DFT results

HfNi₂Si₂ in I4/mmm, Pt_Ni center, 1 in every 10 substituted | PBEsol | electronic density of states near the Fermi level (within about 0.4 eV): 0.513 states/eV per atom
HfSnS₂Se₂, atomically thin sheet | rev-vdW-DF2 (remark: doubtful) | electronic density of states near the Fermi level (within about 0.4 eV): 0.175 states/eV per atom
TiTaAl₄ in Amm2, V_Al[0] center (site 4 of 4), cell size N_atoms = 36 | rSCAN | electronic density of states near the Fermi level (within about 0.4 eV): 0.421 states/eV per atom
InGaAl₂Sb₄ in P222 | PBE | electronic density of states near the Fermi level (within about 0.4 eV): 0.369 states/eV per atom